Simulation summary

When H2O(a) → OH(a) + H(a) on Ru(10-15) precovered with 0.6 p-cymene/nm² (1.69 nm² cell, cymene: p-cymene) is calculated with rev-vdW-DF2 (remark: the search may have missed a lower arrangement of the layer), the O-H bond length in the transition state (breaking bond) is 1.33 Å, the ν‡ (magnitude of the imaginary frequency, fixed slab) is 1310 cm-1, the net charge on the adsorbate at the saddle point (Bader partitioning) is -0.34 e and the ΔE_ZPE‡ for the forward reaction is -0.22 eV. When HCOOH* → HCOO* + H* on Ir(211) precovered with 1.8 CH2CHCH2/nm² (surface cell area 1.09 nm²) is calculated with rev-vdW-DF2 (remark: the barrier may be too low, as DFT didn't follow the whole path), the O-H bond length in the transition state (breaking bond) is 1.32 Å, the ν‡ (magnitude of the imaginary frequency, fixed slab) is 532 cm-1, the net charge on the adsorbate at the saddle point (Bader partitioning) is -0.24 e and the ΔE_ZPE‡ for the forward reaction is -0.15 eV.